Task: estimate the HSE12 result for a (001)-oriented film of Al1 Au3 Ga2 (~10 Å thick ({001} of the parent tetragonal lattice), outermost Au replaced by Pt).
Answer: work function 4.62 eV

Task: estimate the r2SCAN+SOC result for a (1 1 1)-oriented surface of Ir3 Rh1 (space group Pm-3m) (17.6 Å slab).
Answer: work function 5.44 eV

Q: What does DFT (PBEsol) give for a (100) film of ZrCoPt2 (about 8 Å thick ({110} on the underlying tetragonal axes), with Fe for the outermost Co)?
A: The work function is 4.48 eV.

Q: What does DFT (PBEsol) give for a (100)-oriented film of Mn1 Pd8 V2 (with a thickness of about 13 Å, orientation given in the ordered crystal's own axes) (remark: doubtful)?
A: The work function is 4.21 eV.

Q: What does r2SCAN+SOC give for a (10-11)-oriented surface of Pt3 Zn2 (space group R-3m) (9.7 Å slab)?
A: The work function is 4.87 eV.

Q: What does HISS give for a (1 0 1)-oriented surface of Mg4 Sr1 (space group I4/m) (12.8 Å slab)?
A: The work function is 3.48 eV.

Task: estimate the DFT (PBEsol) result for a (1 0 1)-oriented surface of Al4 Fe5 W1 (space group P4/mmm) (5.6 Å slab).
Answer: work function 4.17 eV

Q: What does TASK give for a (1 0 0)-oriented surface of Au1 In1 Sr1 (space group Pnma) (15.3 Å slab)?
A: The work function is 3.37 eV.

Q: What does HSE06 hybrid DFT give for the (100) surface of TaP (space group I41md) (6.6 Å film)?
A: The work function is 4.93 eV.

Q: What does r2SCAN meta-GGA give for a (100) film of HfMn2P2 (about 8 Å thick (on the ordered crystal's own axes), with Cr for the outermost Mn) (remark: doubtful)?
A: The work function is 4.21 eV.

Task: estimate the r2SCAN meta-GGA result for the (100) surface of Fe5O8 (space group C2/m) (4.8 Å film).
Answer: work function 5.14 eV

Task: estimate the BLYP result for a (1 0 0)-oriented surface of As1 O1 Y1 (space group Imm2) (7.8 Å slab).
Answer: work function 2.95 eV

Q: What does HISS give for a neutral Ti-site vacancy (VTi) in a sheet of ordered Zr0.25Ti0.75Te2 (simulation box of 36 atoms) (remark: doubtful: this k-mesh is coarse for a metal)?
A: The work function is 5.71 eV.

Q: What does DFT-LDA give for a (1 0 1)-oriented surface of Al5 Mg1 Sc4 (space group P4/mmm) (12.5 Å slab)?
A: The work function is 3.75 eV.

Q: What does BEEF-vdW give for a (0 0 1)-oriented surface of Mn1 Pt6 Ti5 (space group Immm) (11.8 Å slab) (remark: doubtful)?
A: The work function is 4.48 eV.

Q: What does DFT (PBEsol) give for a (10-10)-oriented film of Al1 Au1 Ni1 Zr1 (thickness ~11 Å, Pd replacing the outermost Au atoms)?
A: The work function is 3.82 eV.

Task: estimate the BEEF-vdW result for the (001) surface of Fe3Co2Ni7 (space group C2) (12.1 Å film).
Answer: work function 5.21 eV

Q: What does DFT-LDA give for a (0 0 1)-oriented surface of C3 Ta2 W1 (space group I4/mmm) (13.2 Å slab)?
A: The work function is 4.24 eV.

Task: estimate the rMS-RPBEl result for a (110) film of ScPtSn (about 9 Å thick, with Pd for the outermost Pt).
Answer: work function 3.64 eV

Q: What does r2SCAN meta-GGA give for a (11-20)-oriented film of Ga1 N1 Ti2 (with a thickness of about 9 Å, orientation given in the ordered crystal's own axes)?
A: The work function is 3.23 eV.

Q: What does HSE06 hybrid DFT give for a (0 1 0)-oriented surface of Ag1 Au3 Sn2 (space group Cmcm) (7.6 Å slab) (remark: doubtful)?
A: The work function is 4.07 eV.

Task: estimate the r2SCAN meta-GGA result for a (110)-oriented film of Hf1 Mo1 Ni1 Ti1 (thickness ~9 Å, Fe replacing the outermost Ni atoms) (remark: doubtful).
Answer: work function 4.56 eV

Task: estimate the DFT (PBEsol) result for a (1 0 0)-oriented surface of La1 Ni2 P1 Sn1 (space group P4/nmm) (10.6 Å slab).
Answer: work function 3.85 eV

Q: What does WC give for a neutral Se-site vacancy (VSe) in a sheet of Hf3 Se2 (simulation box of 20 atoms) (remark: doubtful)?
A: The work function is 3.76 eV.

Q: What does DFT (PBEsol) give for a (1 1 0)-oriented surface of Ni2 Pt1 Rh1 (space group P4mm) (7.5 Å slab)?
A: The work function is 5.30 eV.

Q: What does HSE12 give for a (10-10)-oriented surface of B6 Hf1 Sc2 (space group P6/mmm) (14.1 Å slab)?
A: The work function is 3.75 eV.

Q: What does r2SCAN meta-GGA give for a (11-20)-oriented surface of Hf2 Mg3 (space group R-3m) (7.9 Å slab)?
A: The work function is 3.45 eV.

Q: What does HSE06 hybrid DFT give for a (10-10)-oriented film of N1 Ti2 Zn1 (thickness ~13 Å, Hf replacing the outermost Ti atoms)?
A: The work function is 3.75 eV.

Q: What does r2SCAN meta-GGA give for a (001)-oriented film of Mg2 Pd4 Sn3 (approximately 9 Å in thickness, {0001}-oriented in the parent hexagonal frame, gallium in place of the outermost tin)?
A: The work function is 4.69 eV.

Task: estimate the r2SCAN meta-GGA result for the (11-20) surface of Mg6Ir2Ag (space group P-3m1) (4.5 Å film).
Answer: work function 3.39 eV

Task: estimate the DFT-LDA result for the (010) surface of V11Cr (space group Cmmm) (18.8 Å film).
Answer: work function 5.19 eV

Q: What does r2SCAN meta-GGA give for a (1 1 1)-oriented surface of Br6 Fr2 W1 (space group Fm-3m) (18.5 Å slab)?
A: The work function is 4.05 eV.